Simulation summary

| crystal | space group | case | theory | remark | result |
|---|---|---|---|---|---|
| C10H12O8 | P-1, no. 2 | at 4.5 GPa | MGGAC | doubtful | electron band mass 3.83 m_0 |
| YNb2Al4 | I4/mmm, no. 139 | - | optB88-vdW | - | enthalpy of formation -0.45 eV per atom |